Calculated properties

Compound & Space group & Case & Functional & Calculated minimum direct energy gap [eV] \\
\hline
K2Te3 & No. 62 & +2.4% shear deformation between [010] and [001] & PBE0 & 2.274 \\
InAlPSb & No. 25 & +1.5% shear deformation between [010] and [100] & GW (G0W0@PBE) & 0.578 \\
Sc2SeTe2 & - & sheet, +3% uniaxial strain in its plane, at right angles to a shortest lattice vector & r²SCAN & 1.311 \\
Ba2HgGa2O6 & No. 166 & - & HSE06@PBE & 2.146 \\